Simulation summary

Within VASP (PBE), Ge solute in (001)-oriented Si (−3% strain) in contact with Br at Δμ = −0.6 eV is found to have a surface energy of 0.978 J/m², a clearing potential of -0.872 eV, a mean surface stress of -0.171 N/m, a distance to a phase boundary of 0.21 eV and a segregation energy of -0.0456 eV.
Bi in Si(001) at +2% strain under Br at Δμ = −0.45 eV was studied in our DFT code (LDA), where its surface energy equals 0.684 J/m², its clearing potential equals -1.13 eV, its mean surface stress equals 0.310 N/m, its distance to a phase boundary equals 0.68 eV and its segregation energy equals -1.52 eV.